{"formula": "thermal ALD of IrSi on Si-terminated IrSi(011) (axes b < a < c) from IrCl3, then SiH3CH3", "case": "doses: 10 Pa for 2 s then 100 Pa for 10 s, with 5 s purges", "xc": "a mean-field microkinetic model on r2SCAN+rVV10//rev-vdW-DF2 (worse than guessing on published processes)", "remark": "this model missed its lab check; growth from the precursor alone may be false; some by-products' volatility is assumed; saturation is unsure, as dense layers rebuild the surface; self-limited growth, off the film's composition", "net Ir atom uptake per ALD cycle at 200 °C [atoms/nm²]": 1.2, "net Si atom uptake per ALD cycle at 200 °C [atoms/nm²]": 0.00}
{"formula": "thermal ALD cycle IrCl(CO)3 / purge / N2H4 / purge for Ir on Ir(111)", "case": "doses: 10 Pa for 2 s then 100 Pa for 10 s, with 5 s purges", "xc": "a mean-field microkinetic model on r2SCAN+rVV10//rev-vdW-DF2 (worse than guessing on published processes)", "remark": "this model missed its lab check; the model has no sink for the precursor's carbon, so any that stays limits growth; unlimited, CVD-like growth from an endless supply of gas", "net Ir atom uptake per ALD cycle at 400 °C [atoms/nm²]": 200}